| compound | space group | case | method | Seebeck coefficient at 600 K (doping 1e+18 per cm³) [μV/K] | Seebeck coefficient at 600 K (doping 1e+19 per cm³) [μV/K] | Seebeck coefficient at 600 K (doping 1e+20 per cm³) [μV/K] | Seebeck coefficient at 600 K (doping 1e+21 per cm³) [μV/K] |
|---|---|---|---|---|---|---|---|
| Cd2 Cu1 In1 S4 | I-42m | p-type conduction | HSE06+SOC | 707 | 509 | 313 | 134 |